Ba2Sr4Bi3O2 [I4/mmm]; r2SCAN+rVV10; Sr quadrupolar coupling constant CQ (absolute value) 59.6 MHz; highest nuclear quadrupole resonance frequency of strontium 9.84 MHz; principal EFG component Vzz at the O site -0.94 ×10²¹ V/m²; ηQ(O) 0.00; O quadrupolar coupling constant CQ (absolute value) 0.583 MHz; highest nuclear quadrupole resonance frequency of oxygen 0.175 MHz
La2HfN2Te2 [I4/mmm]; r²SCAN; Hf quadrupolar coupling constant CQ (absolute value) 5285 MHz; highest nuclear quadrupole resonance frequency of hafnium 1132 MHz; principal EFG component Vzz at the N site -3.77 ×10²¹ V/m²; ηQ(N) 0.47; N quadrupolar coupling constant CQ (absolute value) 1.87 MHz; highest nuclear quadrupole resonance frequency of nitrogen 1.62 MHz